Simulation summary

According to r²SCAN on HSE06 geometries, Nb on Ga's site in wurtzite GaN in P63mc (charge +1, spin 1/2, about C1 symmetry, nucleus: Nb with 4 N at 1.98 to 2.05 Å, part of the defect and with the most spin) (remark: transition-metal guests' couplings missed their lab check; much of the isotropic part may be the PAW potential's error; the PAW potential put a test molecule's isotropic part far off; the orbital term is left out, and may be large; in a test radical the isotropic part was over 25% off the all-electron value) has an isotropic ⁹³Nb hyperfine coupling a of -228 MHz.
According to DD-PBE0 on HSE06 geometries, the F_O-Nb_Zr associate in monoclinic ZrO2 (charge +1, spin 1/2, on the O site with 3 Zr at a mean 2.09 Å, about C1 symmetry, nucleus: Nb with 6 O at 1.99 to 2.22 Å and 1 F at 2.23 Å, part of the defect and with the most spin) (remark: transition-metal guests' couplings missed their lab check; much of the isotropic part may be the PAW potential's error; the PAW potential put a test molecule's isotropic part far off; the orbital term is left out, and may be large) has an isotropic ⁹³Nb hyperfine coupling a of -265 MHz.
At the r²SCAN on HSE06 geometries level, the Nb_Hf-Sr_Hf associate in monoclinic HfO2 in P21/c (charge 0, spin 1/2, about C1 symmetry, nucleus: Nb with 7 O at 1.83 to 2.27 Å, part of the defect, 3.87 Å from the atom with the most spin) (remark: transition-metal guests' couplings missed their lab check; this charge is never the stable one; in a test radical the isotropic part was over 25% off the all-electron value) shows an isotropic ⁹³Nb hyperfine coupling a of -0.38 MHz and an axial ⁹³Nb hyperfine coupling b (A∥ = a + 2b) of 0.22 MHz.